La₂CrO₆ [#15], (001) face, 16.0 Å thick film by HISS+SOC => electron affinity 2.7 eV